Computed values

Task: estimate the r2SCAN meta-GGA result for Bi2Pt3Se2 (C2/m).
Answer: G 15 GPa and modulus of elasticity 41 GPa

Task: estimate the r2SCAN+rVV10 result for Y2O2Te (I4/mmm).
Answer: G 45 GPa and modulus of elasticity 116 GPa

Q: What does r2SCAN+rVV10 give for Pd2Te (Pnma)?
A: The G is 15 GPa and the modulus of elasticity is 44 GPa.

Q: What does r2SCAN meta-GGA give for MnScGe (P-62m)?
A: The G is 67 GPa and the modulus of elasticity is 161 GPa.

Task: estimate the DFT-LDA result for HgMg2S3 (Fdd2).
Answer: G 18 GPa and modulus of elasticity 49 GPa

Task: estimate the r2SCAN+rVV10 result for Sr2Au17 (R-3m).
Answer: G 20 GPa and modulus of elasticity 58 GPa

Q: What does r2SCAN meta-GGA give for Mg5Rh6Ge (Immm)?
A: The G is 77 GPa and the modulus of elasticity is 194 GPa.

Task: estimate the r2SCAN+rVV10 result for Ca3MgSe4 (Cmmm).
Answer: G 38 GPa and modulus of elasticity 92 GPa

Task: estimate the r2SCAN+rVV10 result for In24AgAs7Se24 (P1).
Answer: G 15 GPa and modulus of elasticity 39 GPa

Task: estimate the r2SCAN+rVV10 result for SnGa2MgAs4 (I-4).
Answer: G 34 GPa and modulus of elasticity 86 GPa

Task: estimate the r2SCAN meta-GGA result for Ac3Cd2In3 (Cmcm).
Answer: G 30 GPa and modulus of elasticity 74 GPa

Q: What does r2SCAN meta-GGA give for antiperovskite InNi3N?
A: The G is 72 GPa and the modulus of elasticity is 194 GPa.